formula & symmetry & method & result \\
\hline
Bi$_4$CuLa$_2$ & P-4m2, #115 & r²SCAN+rVV10 & bare plasma frequency ω$_{pl}$ 4.83 eV; root-mean-square Fermi velocity 8.16 ×10⁵ m/s; bulk resistivity × electron mean free path 18.9 ×10⁻¹⁶ Ω m²; plasma frequency along the direction where it is lowest 1.84 eV; largest principal value of ω$_p$ 5.77 eV; resistivity × MFP along the best axis 13.5 ×10⁻¹⁶ Ω m² \\
Ru$_2$VZr & Fm-3m, #225 & r²SCAN & bare plasma frequency ω$_{pl}$ 3.50 eV; root-mean-square Fermi velocity 3.75 ×10⁵ m/s; bulk resistivity × electron mean free path 17.7 ×10⁻¹⁶ Ω m² \\
RuY$_3$I$_3$ & P2$_1$/m, #11 & r²SCAN+rVV10 & bare plasma frequency ω$_{pl}$ 0.85 eV; root-mean-square Fermi velocity 1.82 ×10⁵ m/s; bulk resistivity × electron mean free path 140 ×10⁻¹⁶ Ω m²; plasma frequency along the direction where it is lowest 0.38 eV; largest principal value of ω$_p$ 1.33 eV; resistivity × MFP along the best axis 62.3 ×10⁻¹⁶ Ω m² \\
Al$_2$RuNi$_9$ & P4/mmm, #123 & r²SCAN & bare plasma frequency ω$_{pl}$ 4.23 eV; root-mean-square Fermi velocity 3.26 ×10⁵ m/s; bulk resistivity × electron mean free path 11.0 ×10⁻¹⁶ Ω m²; plasma frequency along the direction where it is lowest 4.00 eV; largest principal value of ω$_p$ 4.34 eV; resistivity × MFP along the best axis 10.4 ×10⁻¹⁶ Ω m² \\
Cu$_2$MgSr$_2$ & P4/mbm, #127 & r²SCAN & bare plasma frequency ω$_{pl}$ 3.92 eV; root-mean-square Fermi velocity 4.92 ×10⁵ m/s; bulk resistivity × electron mean free path 17.4 ×10⁻¹⁶ Ω m²; plasma frequency along the direction where it is lowest 3.79 eV; largest principal value of ω$_p$ 3.99 eV; resistivity × MFP along the best axis 17.3 ×10⁻¹⁶ Ω m² \\
Hf2AgAu & P4mm & r²SCAN & bare plasma frequency ω$_{pl}$ 4.21 eV; root-mean-square Fermi velocity 5.15 ×10⁵ m/s; bulk resistivity × electron mean free path 15.4 ×10⁻¹⁶ Ω m²; plasma frequency along the direction where it is lowest 3.61 eV; largest principal value of ω$_p$ 4.48 eV; resistivity × MFP along the best axis 13.4 ×10⁻¹⁶ Ω m² \\
ZnPd$_2$Am$_2$ & Immm, #71 & r²SCAN & bare plasma frequency ω$_{pl}$ 3.89 eV; root-mean-square Fermi velocity 4.54 ×10⁵ m/s; bulk resistivity × electron mean free path 17.5 ×10⁻¹⁶ Ω m²; plasma frequency along the direction where it is lowest 3.21 eV; largest principal value of ω$_p$ 4.60 eV; resistivity × MFP along the best axis 13.8 ×10⁻¹⁶ Ω m² \\
PtCa$_2$Si$_2$ & C2/m, #12 & r²SCAN & bare plasma frequency ω$_{pl}$ 3.44 eV; root-mean-square Fermi velocity 5.28 ×10⁵ m/s; bulk resistivity × electron mean free path 23.4 ×10⁻¹⁶ Ω m²; plasma frequency along the direction where it is lowest 2.08 eV; largest principal value of ω$_p$ 4.49 eV; resistivity × MFP along the best axis 14.1 ×10⁻¹⁶ Ω m² \\
Ga$_4$IrRh$_2$La & R-3m, #166 & r²SCAN & bare plasma frequency ω$_{pl}$ 4.18 eV; root-mean-square Fermi velocity 6.43 ×10⁵ m/s; bulk resistivity × electron mean free path 19.4 ×10⁻¹⁶ Ω m²; plasma frequency along the direction where it is lowest 2.09 eV; largest principal value of ω$_p$ 4.90 eV; resistivity × MFP along the best axis 14.2 ×10⁻¹⁶ Ω m² \\
Ir$_8$La$_3$Sr & R3m, #160 & r²SCAN & bare plasma frequency ω$_{pl}$ 2.71 eV; root-mean-square Fermi velocity 2.59 ×10⁵ m/s; bulk resistivity × electron mean free path 19.3 ×10⁻¹⁶ Ω m²; plasma frequency along the direction where it is lowest 2.57 eV; largest principal value of ω$_p$ 2.77 eV; resistivity × MFP along the best axis 18.4 ×10⁻¹⁶ Ω m² \\
Cu$_{11}$Y$_3$Si$_4$ & P6$_3$/mmc, #194 & r²SCAN & bare plasma frequency ω$_{pl}$ 2.43 eV; root-mean-square Fermi velocity 3.09 ×10⁵ m/s; bulk resistivity × electron mean free path 28.7 ×10⁻¹⁶ Ω m²; plasma frequency along the direction where it is lowest 1.93 eV; largest principal value of ω$_p$ 2.64 eV; resistivity × MFP along the best axis 24.9 ×10⁻¹⁶ Ω m² \\
ThNi2Ge2 & I4/mmm & r²SCAN & bare plasma frequency ω$_{pl}$ 4.85 eV; root-mean-square Fermi velocity 5.55 ×10⁵ m/s; bulk resistivity × electron mean free path 12.1 ×10⁻¹⁶ Ω m²; plasma frequency along the direction where it is lowest 4.26 eV; largest principal value of ω$_p$ 5.86 eV; resistivity × MFP along the best axis 9.05 ×10⁻¹⁶ Ω m² \\
Mo$_3$W$_2$Nb$_3$ & Immm, #71 & r²SCAN & bare plasma frequency ω$_{pl}$ 7.34 eV; root-mean-square Fermi velocity 8.41 ×10⁵ m/s; bulk resistivity × electron mean free path 8.09 ×10⁻¹⁶ Ω m²; plasma frequency along the direction where it is lowest 6.77 eV; largest principal value of ω$_p$ 7.66 eV; resistivity × MFP along the best axis 7.53 ×10⁻¹⁶ Ω m² \\
Ta3Ni2Si & Fd-3m & r²SCAN & bare plasma frequency ω$_{pl}$ 1.55 eV; root-mean-square Fermi velocity 1.42 ×10⁵ m/s; bulk resistivity × electron mean free path 31.1 ×10⁻¹⁶ Ω m² \\
Mo3P & I-42m & r²SCAN & bare plasma frequency ω$_{pl}$ 2.62 eV; root-mean-square Fermi velocity 2.27 ×10⁵ m/s; bulk resistivity × electron mean free path 17.8 ×10⁻¹⁶ Ω m²; plasma frequency along the direction where it is lowest 2.45 eV; largest principal value of ω$_p$ 2.94 eV; resistivity × MFP along the best axis 14.1 ×10⁻¹⁶ Ω m² \\
Ni$_5$MnSb & P4/mmm, #123 & r²SCAN & bare plasma frequency ω$_{pl}$ 3.92 eV; root-mean-square Fermi velocity 3.47 ×10⁵ m/s; bulk resistivity × electron mean free path 14.2 ×10⁻¹⁶ Ω m²; plasma frequency along the direction where it is lowest 3.86 eV; largest principal value of ω$_p$ 4.03 eV; resistivity × MFP along the best axis 14.2 ×10⁻¹⁶ Ω m² \\
Mn2Rh3Ga & Cmmm & r²SCAN & bare plasma frequency ω$_{pl}$ 3.15 eV; root-mean-square Fermi velocity 3.91 ×10⁵ m/s; bulk resistivity × electron mean free path 21.0 ×10⁻¹⁶ Ω m²; plasma frequency along the direction where it is lowest 1.78 eV; largest principal value of ω$_p$ 3.80 eV; resistivity × MFP along the best axis 15.5 ×10⁻¹⁶ Ω m² \\
InZn$_2$Zr$_2$ & P4/mbm, #127 & r²SCAN & bare plasma frequency ω$_{pl}$ 2.66 eV; root-mean-square Fermi velocity 3.44 ×10⁵ m/s; bulk resistivity × electron mean free path 25.4 ×10⁻¹⁶ Ω m²; plasma frequency along the direction where it is lowest 2.33 eV; largest principal value of ω$_p$ 3.21 eV; resistivity × MFP along the best axis 17.2 ×10⁻¹⁶ Ω m² \\
Rh$_2$PaGd & P2$_1$/m, #11 & r²SCAN & bare plasma frequency ω$_{pl}$ 3.15 eV; root-mean-square Fermi velocity 3.62 ×10⁵ m/s; bulk resistivity × electron mean free path 19.2 ×10⁻¹⁶ Ω m²; plasma frequency along the direction where it is lowest 2.90 eV; largest principal value of ω$_p$ 3.36 eV; resistivity × MFP along the best axis 16.8 ×10⁻¹⁶ Ω m² \\
niobium arsenide (NbAs) & Pnma, #62 & r²SCAN & bare plasma frequency ω$_{pl}$ 2.85 eV; root-mean-square Fermi velocity 3.97 ×10⁵ m/s; bulk resistivity × electron mean free path 25.7 ×10⁻¹⁶ Ω m²; plasma frequency along the direction where it is lowest 2.43 eV; largest principal value of ω$_p$ 3.15 eV; resistivity × MFP along the best axis 19.4 ×10⁻¹⁶ Ω m² \\
PtNb$_2$Se$_4$S$_2$ & C2/m, #12 & r²SCAN+rVV10 & bare plasma frequency ω$_{pl}$ 2.30 eV; root-mean-square Fermi velocity 5.51 ×10⁵ m/s; bulk resistivity × electron mean free path 54.9 ×10⁻¹⁶ Ω m²; plasma frequency along the direction where it is lowest 0.41 eV; largest principal value of ω$_p$ 3.81 eV; resistivity × MFP along the best axis 21.2 ×10⁻¹⁶ Ω m² \\
AgCu$_3$ & P4/nmm, #129 & r²SCAN & bare plasma frequency ω$_{pl}$ 8.65 eV; root-mean-square Fermi velocity 11.4 ×10⁵ m/s; bulk resistivity × electron mean free path 7.62 ×10⁻¹⁶ Ω m²; plasma frequency along the direction where it is lowest 8.40 eV; largest principal value of ω$_p$ 8.77 eV; resistivity × MFP along the best axis 7.23 ×10⁻¹⁶ Ω m² \\
Cu$_4$KSe$_3$ & P4/mmm, #123 & r²SCAN & bare plasma frequency ω$_{pl}$ 2.26 eV; root-mean-square Fermi velocity 3.18 ×10⁵ m/s; bulk resistivity × electron mean free path 32.2 ×10⁻¹⁶ Ω m²; plasma frequency along the direction where it is lowest 1.26 eV; largest principal value of ω$_p$ 2.62 eV; resistivity × MFP along the best axis 23.8 ×10⁻¹⁶ Ω m² \\
Ga$_6$AgMg & Cmmm, #65 & r²SCAN & bare plasma frequency ω$_{pl}$ 8.58 eV; root-mean-square Fermi velocity 12.3 ×10⁵ m/s; bulk resistivity × electron mean free path 8.54 ×10⁻¹⁶ Ω m²; plasma frequency along the direction where it is lowest 8.39 eV; largest principal value of ω$_p$ 8.78 eV; resistivity × MFP along the best axis 8.10 ×10⁻¹⁶ Ω m² \\